DFT results

rhombohedral CaNiSi₂ [R3̄m] / r²SCAN (remark: doubtful: differences from other cells or methods may come from unequal k-meshes, smearings or other settings) / shear modulus (VRH average) 53.74 GPa / modulus of elasticity (Hill average) 135.1 GPa